First-principles data

[r2SCAN meta-GGA] CsAlTe2 (space group I-42d): r2SCAN electronic dielectric constant = 5.34
[r2SCAN meta-GGA] magnesium metastannate (space group P2₁/c): r2SCAN electronic dielectric constant = 3.77
[r2SCAN meta-GGA] chalcopyrite zinc silicon diphosphide (space group I4̄2d): r2SCAN electronic dielectric constant = 9.49; vs lab value: electronic permittivity 9.68 (along c, 300 K, infrared reflectivity)
[r2SCAN meta-GGA] FrPaS₃ (space group Pm3̄m): r2SCAN electronic dielectric constant = 7.50
[r2SCAN meta-GGA] Zn2GaGeSiAs5 (space group C2221): r2SCAN electronic dielectric constant = 11.93
[r2SCAN meta-GGA] ordered In₀.₅Ga₀.₅S (space group Pmn2₁): r2SCAN electronic dielectric constant = 7.42
[r2SCAN meta-GGA] dolomite-type MgSn(BO₃)₂: r2SCAN electronic dielectric constant = 3.17
[r2SCAN meta-GGA] Cs4ZrTiAs4 (space group I222): r2SCAN electronic dielectric constant = 6.82